DFT results

compound & system & theory & remark & Fermi level, counted upwards from the conduction band minimum, at which the ion takes two electrons and parts into a neutral O vacancy and a distant ion (charge +1) [eV] \\
\hline
Cl on O's site in amorphous InGaZnO4 of low density (5.24 g/cm³) & at an O site originally bonded to Zn at 2.02 Å, Zn at 2.04 Å, In at 2.22 Å, In at 2.23 Å & DD-PBE0 & a learned potential made the glass; not checked against measurements; one site in one model & 0.12 \\